| Crystal | Case | Method | Remark | Result |
|---|---|---|---|---|
| O interstitial near the SiO$_{2}$/Si$_{3}$N$_{4}$ interface | 3.0 Å inside a-SiO$_{2}$ from interface 1, Si coordination number 2 (q = 0) and 2 (q = -2) | HISS | one site in one model; a metastable level in HSE06; the defect moves or rebonds away from this site; its depth differs with its charge; the same calculation in HSE06 missed its lab check | thermodynamic transition level ε(0/-1) relative to the valence band maximum of amorphous Si$_{3}$N$_{4}$ 2.06 eV |
| an N vacancy near the interface of amorphous Al2O3 on amorphous Si3N4 | 1.8 Å into the amorphous Si3N4 from interface 2, at a site bonded to 3 Si | HISS | one site in one model; a metastable level in HSE06; the same calculation in HSE06 missed its lab check | thermodynamic transition level ε(+3/+2) relative to the valence band maximum of amorphous Si$_{3}$N$_{4}$ 1.84 eV; thermodynamic transition level ε(+2/+1) relative to the valence band maximum of amorphous Si$_{3}$N$_{4}$ 1.00 eV |